First-principles data

[DFT-HSE06] N vacancy near the interface of SiO2 on Si3N4, a-Si3N4 side, 5.8 Å from interface 1, site with 3 Si nearest neighbors (remark: one site in one model; shallow levels aren't counted; includes a wider rearrangement of the stack; probably a metastable form): equilibrium charge state for EF = E_VBM of a-Si3N4 = 3 e, charge state of lowest formation energy at the conduction band minimum of amorphous Si3N4 = -3 e